Formula & Symmetry & Case & Method & Remark & Result \\
\hline
AgCu$_{5}$I$_{6}$ & Pm & - & GFN1-xTB (tight binding) & - & bulk modulus B 51 GPa \\
SiSn & Ama2 & - & PET-OMat-S (machine-learned potential) & - & E$_{form}$ 0.19 eV atom⁻¹ \\
TaWMo & Fmm2 & - & PBEsol & - & density of states within about 0.2 eV of the Fermi energy 0.491 states/eV per atom; ⟨v$_{F}$⟩ 7.472 10⁵ m/s \\
NbWO$_{4}$ & Cmmm & - & PET-MAD-S 1.6 (machine-learned potential) & - & softest optical mode frequency at q = 0 (negative if unstable) 109.0 cm⁻¹ \\
Ga$_{3}$AsSb$_{2}$ & Imm2 & (100) surface, slab thickness = 6.3 Å & WC & doubtful: it includes the strain energy of another functional's geometry & E$_{surf}$ 0.62 J/m2 \\
Al$_{4}$As$_{3}$F$_{3}$ & Cm & - & PET-MAD-S 1.6 (machine-learned potential) & - & softest optical mode frequency at q = 0 (negative if unstable) -31.19 cm⁻¹ \\
PtSeTe & P3m1 & - & optB88-vdW & - & calculated energy gap 0.00 eV \\
V$_{2}$AlGaO$_{6}$ & R3 & - & AM05 & - & maximum local spin moment 1.811 μ_B \\
GeSi$_{3}$O$_{8}$ & Cmmm & neutral vacant silicon site (site 1 of 2), 24-site supercell & PBEsol & doubtful: the moment doesn't fit the electron count, so bands are partly filled on this k-mesh & M$_{tot}$ per cell 3.656 μ_B; maximum local spin moment 0.478 μ_B \\
CuPt-ordered GaAlAs2 & R3m & (11-20) surface, 4.1 Å film & HSEsol & - & ionization potential 5.93 eV \\
BaZrO3 & R-3m & Bi substituting for Zr, under -2% of biaxial strain in the (111) plane, 14.3% Bi & PBE & - & lattice parameter a 5.860 Å; cell parameter along the c axis 7.534 Å; average distance from the dopant site to its 6 nearest neighbors 2.198 Å; relative change in volume per atom 1.320 % \\
Cs2LiGaF6 & P-3m1 & - & GW (G0W0@PBEsol) & - & calculated energy gap 10.21 eV \\